Calculated properties

r²SCAN+rVV10 run on Zr2Al2O7 in non-crystalline form, reaction Zr-O + NH3 → Zr-NH2 + H-O of one molecule with one Zr-O bond, reaction product at a typical 2.02 Å bond, attacked Zr 7-fold coordinated by O, leaving O bound to 1 Al and 2 Zr at 106° and 121° to the bond (remark: a learned potential made the glass; other bonds change too; the attacked bond doesn't fully break) finished: distance between the attacked Zr and the leaving O = 2.15 Å, Zr···N separation of the attacked centre and the guest molecule's N = 2.59 Å, distance d(N–H) between the molecule's N and the H being transferred = 2.43 Å, d(O_leaving–H_transferred) = 1.05 Å